With DFT (r2SCAN), we obtain for the (331) surface of Y4IrIn (space group F-43m) a surface energy of 1.17 J/m2.
Calculations on MgAlCrO4 (space group Imma) (temperature: 300) with Boltzmann equation in PET-OMat, on a structure that the potential relaxed and DFT didn't (remark: without scattering by spins) yield a lattice thermal conductivity along b at 300 K by the Boltzmann equation in a learned potential of 37.95 W/(m K) and a lattice thermal conductivity along c at 300 K by the Boltzmann equation in a learned potential of 37.08 W/(m K).